With PBEsol, we obtain for a selenium dopant on a sulfur site (Se(S)) (8-fold site) in cerium disulfide (CeS2) in P4/nmm, #129 (1 in 16) (remark: doubtful: the cells may be in different spin or electronic states, so their differences needn't come from the stated change) a net spin moment of the cell of 1.558 μB.